First-principles data

(2×2)-O/Ru(0001), 0.25 ML in hcp hollow sites, band of the bend of CH bonded to two C and Ru (the 5th highest in wavenumber of 5 such; one mode per cell) at the reacting site after the step RuCp2 → C10H9Ru* + H* (RuCp2 dissociates at a C-H bond of a ring), cell area 1.0 nm² by rev-vdW-DF2 (remark: such values missed their lab check in r2SCAN+rVV10; the product may have lower forms) → ω_harm 784 cm⁻¹
(-111) facet of monoclinic HfO2 hydroxylated to 2.3 terminal and 2.3 bridging OH sites per nm², band of the C-H stretch of CH3 bonded to Al and Hf (the lower in wavenumber of 2 such; one mode per cell) at the reacting site after the step O-H* + AlMe3 → O-AlMe2* + CH4, cell area 1.3 nm² by r2SCAN+rVV10 (remark: such values missed their lab check in r2SCAN+rVV10; the product may have lower forms) → ω_harm 2936 cm⁻¹, anharmonic wavenumber estimated from a Morse potential 2807 cm⁻¹, harmonic wavenumber with deuterium substituted for hydrogen 2126 cm⁻¹